Calculated properties

BEEF-vdW predicts that BaPd2Ga (space group R-3m) has a N(E) within ~0.2 eV of EF of 0.499 states/eV per atom and an average vF of 5.154 10⁵ m/s.
LDA gives orthorhombic MgLu3O (magnesium lutetium oxide) (space group Pmmm) a N(E) within ~0.2 eV of EF of 0.779 states/eV per atom.
r2SCAN gives tetragonal YPtAuAg intermetallic (space group I-4m2) a N(E) within ~0.2 eV of EF of 0.492 states/eV per atom and an average vF of 5.019 10⁵ m/s.
r2SCAN+rVV10 gives tetragonal Nb3Au2 intermetallic (space group I4/mmm) a N(E) within ~0.2 eV of EF of 0.649 states/eV per atom.
PBEsol gives tetragonal Zn2NiCu intermetallic (space group P4/mmm) a N(E) within ~0.2 eV of EF of 0.391 states/eV per atom, an average vF of 6.826 10⁵ m/s, a free-carrier plasma energy averaged over all directions of 7.251 eV, a basal-plane Drude plasma energy ħω_p of 6.515 eV, an unscreened plasma frequency along c of 8.533 eV and a direction-averaged resistivity scaling figure of merit (ρ0λ) of 8.021 10⁻¹⁶ Ω m².
PBEsol+SOC predicts that monoclinic ordered Sn0.25Si0.25Ge0.5 (space group Pm) (+2% uniaxial strain parallel to [010]) has a N(E) within ~0.2 eV of EF of 0.047 states/eV per atom.
r2SCAN gives monoclinic TaAu5 intermetallic (space group C2/m) (pressurized to 12 GPa) a N(E) within ~0.2 eV of EF of 0.405 states/eV per atom.
HSE06 gives AuCuIn4 (space group P4/mmm) (+0.5% biaxial strain in the (110) plane) a N(E) within ~0.2 eV of EF of 0.297 states/eV per atom, a strain energy of 0.436 meV per atom and an average in-plane stress (σxx + σyy)/2 (tensile > 0) of 0.559 GPa.
r2SCAN predicts that monoclinic Zr4Mo intermetallic (space group C2/m) (using the Ta4Mo cell parameters) has a N(E) within ~0.2 eV of EF of 1.063 states/eV per atom, a free-carrier plasma energy averaged over all directions of 5.499 eV and a direction-averaged resistivity scaling figure of merit (ρ0λ) of 7.829 10⁻¹⁶ Ω m².
mBEEF predicts that orthorhombic TaTiMo2P4 (tantalum titanium molybdenum phosphide) (space group Pmm2) has a N(E) within ~0.2 eV of EF of 0.328 states/eV per atom.
PBEsol gives Ta6GaSi (space group Pm-3) a N(E) within ~0.2 eV of EF of 1.218 states/eV per atom.
WC gives orthorhombic TaRuIrCu intermetallic (space group Pmmm) a N(E) within ~0.2 eV of EF of 0.907 states/eV per atom and an average vF of 2.779 10⁵ m/s.